Computed values

According to detailed balance with unit sticking on r2SCAN+rVV10//rev-vdW-DF2, Al(CH3)3 on the (110) surface of molybdenum (remark: the same calculation in rev-vdW-DF2 missed its lab check on binding energies; some starts fell apart, so it may be short-lived) has a desorption rate constant at 200 °C, log10(k/s⁻¹) of -3.8, a desorption rate constant at 300 °C, log10(k/s⁻¹) of 0.2 and a desorption rate constant at 400 °C, log10(k/s⁻¹) of 3.0.

At the detailed balance with unit sticking on r2SCAN+rVV10//rev-vdW-DF2 level, SiH3F(ads) on the mixed Mo–Si termination of tetragonal MoSi2(110) (remark: the same calculation in rev-vdW-DF2 missed its lab check on binding energies) shows a desorption rate constant at 200 °C, log10(k/s⁻¹) of 0.3, a desorption rate constant at 300 °C, log10(k/s⁻¹) of 3.0 and a desorption rate constant at 400 °C, log10(k/s⁻¹) of 4.9.

According to detailed balance with unit sticking on optB88-vdW//rev-vdW-DF2, C2H2 on the (0001) surface of ruthenium (remark: the same calculation in rev-vdW-DF2 missed its lab check on binding energies) has a desorption rate constant at 200 °C, log10(k/s⁻¹) of -14.8, a desorption rate constant at 300 °C, log10(k/s⁻¹) of -9.3 and a desorption rate constant at 400 °C, log10(k/s⁻¹) of -5.5.